DFT results

Compound & Space group & Method & Mean Ni spin magnetic moment including the spin polarization it induces [Bohr magnetons] & Mean Os spin magnetic moment including the spin polarization it induces [Bohr magnetons] \\
\hline
OsNiBa$_2$O$_6$ & #225 & r2SCAN & 1.99 & 1.98 \\